We ran PBEsol on BiIn2 (Fm-3m) and found that its D_calc is 7.285 g/cm³, its average nearest-neighbour interatomic distance is 3.190 Å, its length of lattice vector a is 7.368 Å and its avg. NN distance at the Bi site (8 neighbors) is 3.190 Å.
We ran PBEsol on tetragonal ordered PbTe0.5Se0.5 (P4/mmm) and found that its D_calc is 8.318 g/cm³, its average nearest-neighbour interatomic distance is 3.140 Å, its average distance d_avg from Se to the 6 nearest atoms is 3.141 Å and its average distance d_avg from Te to the 6 nearest atoms is 3.141 Å.
We ran PBEsol on trigonal AuPd2AgSn2 (P-3m1) and found that its D_calc is 11.87 g/cm³, its average nearest-neighbour interatomic distance is 2.731 Å, its length of lattice vector a is 4.647 Å, its length of lattice vector c is 5.647 Å and its avg. NN distance at the Ag site (6 neighbors) is 2.953 Å.
When rock-salt PbSe (Fm-3m) (under uniaxial strain of -1% in the [001] direction) is calculated with PBEsol, the D_calc is 8.431 g/cm³, the average nearest-neighbour interatomic distance is 3.021 Å, the shortest Pb–X distance (X in the first shell) is 3.021 Å, the longest Pb bond length in the first coordination shell is 3.054 Å and the mean lateral strain ε_lat is 0.078 %. In the lab, unstrained PbSe (cubic, Fm-3m) shows a density of 8.15 g/cm³.